Calculated properties

ordered In0.5Ga0.5S in Cm by rev-vdW-DF2 (remark: doubtful: it relaxed to a cell whose proportions differ from the given one's by over 8%; without LO-TO splitting) => highest zone-center phonon frequency 315 cm-1
scandium zirconium nitride (ScZr4N4) in I4/m, In incorporated on the Sc sublattice, 1 in 4 by DFT-r2SCAN => lattice constant a 7.299 Å, lattice constant c 4.574 Å, mean distance from the doped site to its 4 nearest neighbours 2.528 Å, change in volume per atom 0.977 %